We ran DD-PBE0 on HSE06 geometries on a Si-on-N antisite defect (Si_N) in beta-silicon nitride (charge +2, spin 1/2, on the N site with 3 Si at a mean 1.73 Å, about C1 symmetry, nucleus: N with 3 Si at 1.70 to 1.76 Å, 2.76 Å from the atom with the most spin) and found that its a_iso(¹⁴N) is 16.8 MHz, its b(¹⁴N) in A∥ = a + 2b is 6.19 MHz, its quadrupolar coupling constant CQ for nitrogen-14 is -1.75 MHz and its integrated spin magnetization in the atom's Voronoi volume is 0.111 electrons.